Simulation summary

compound & space group & system & lab value & method & remark & result \\
\hline
BeMnAl2O6 & P-1 & - & - & r2SCAN & - & largest atom-resolved magnetic moment 2.49 μ_B; μ0M 0.00 T; E(lowest non-FM order) − E(FM) -5 meV per magnetic atom \\
orthorhombic LiBe2AlS4 & Pmn21, orthorhombic & - & - & r2SCAN & - & theoretical band-gap energy 4.42 eV \\
cubic LiNiSn & F-43m, cubic & - & - & r2SCAN & - & net magnetization 0.00 μB per atom \\
BiBr & C2/m & - & - & r2SCAN+D4 & - & formation energy per atom -0.52 eV per atom \\
orthorhombic CeTcFeB6 & Imm2, orthorhombic & - & - & PET-OMat, quasi-harmonic to first order, on a structure that the potential relaxed and DFT didn't & - & αc (300 K, MLIP) 5.3 10⁻⁶/K \\
tetragonal Ag3Mg2F7 & I4/mmm, tetragonal & - & - & r2SCAN & - & volume 12.6 Å³ per atom \\
rhombohedral Cs2Pb2O3 & R-3m, rhombohedral & gap: HSE06, wavelength: 589, thickness: 500 & - & r2SCAN+rVV10 with independent particles and HSE06's gap, where absorption reaches 1 per μm & - & E(α = 1 μm⁻¹) 2.00 eV \\
orthorhombic K2GeO3 & Cmc21, orthorhombic & - & - & r2SCAN & - & volume 18.1 Å³ per atom \\
orthorhombic MgSnN2 & Pmc21, orthorhombic & - & - & r2SCANh & - & net magnetization 0.00 μB per atom \\
monoclinic Pb2PtI6 & P21/c, monoclinic & - & - & r2SCAN & - & formation energy per atom -0.55 eV per atom \\
tetragonal CaGd2BeO5 & I4/mcm, tetragonal & - & - & PBE & - & density ρ 6.84 g/cm³; E_compound − E_competing phases 83 meV per atom; cohesion energy 6.28 eV per atom \\
monoclinic InCl3 & C2/m, monoclinic & - & formation enthalpy = -128.4 kcal/mol (298 K) & PBE & - & formation energy per atom -1.16 eV per atom \\
LiFeCl4 & Pmn21 & - & - & PBE & - & density ρ 1.85 g/cm³; E_compound − E_competing phases -37 meV per atom; cohesion energy 3.22 eV per atom \\
cubic Cs2NaTmF6 & Fm-3m, cubic & - & - & PBE & 4f moments left out & net magnetization 0.00 μB per atom \\
monoclinic MnFe2InO4(OH)4 & P21, monoclinic & - & - & r2SCAN & - & volume 8.7 Å³ per atom \\
cubic LiMoO2 & F-43m, cubic & - & - & HSE06 & - & theoretical band-gap energy 2.77 eV \\